Computed values

Within DFT (r2SCAN), YScGe3 (C2221) is found to have a formation enthalpy of -0.73 eV/atom.

Na2SnSe3 (Cc) was studied in hybrid DFT (HSE06), where its calculated min. direct gap equals 2.13 eV.